When ReAlB4 (P6/mmm) is calculated with DFT (r2SCAN) (remark: without LO-TO splitting), the highest zone-center phonon frequency is 859 cm-1.

We ran DFT (r2SCAN) on Zn5SSe4 (R3m, No. 160) (ε_biax = +2.4% in the (11-20) plane) (remark: without LO-TO splitting) and found that its highest zone-center phonon frequency is 302 cm-1.

When SrZnO2 (R-3m, No. 166) is calculated with DFT-LDA (remark: without LO-TO splitting), the highest zone-center phonon frequency is 775 cm-1.

We ran rVV10 on MoSnSSe3 (P3m1) (at 1.5 GPa) (remark: without LO-TO splitting) and found that its highest zone-center phonon frequency is 294 cm-1.

We ran DFT (r2SCAN) on SrCu (R-3m, No. 166) (-3% strain along [0001], no Poisson relaxation) (remark: without LO-TO splitting) and found that its highest zone-center phonon frequency is 175 cm-1.

We ran PET-OMat-S (machine-learned potential) on Ca4Cu4SbAs3 (I4mm, No. 107) (pressure: 5 GPa) (remark: without LO-TO splitting) and found that its highest zone-center phonon frequency is 245 cm-1.

We ran SevenNet-l3i5 (machine-learned potential) on SrPtAuIn (R3m) (remark: without LO-TO splitting) and found that its highest zone-center phonon frequency is 153 cm-1.

We ran DFT (r2SCAN) on α-VIr (Cmmm, No. 65) (uniaxial strain ε = -1.5% along [100]) (remark: without LO-TO splitting) and found that its highest zone-center phonon frequency is 362 cm-1.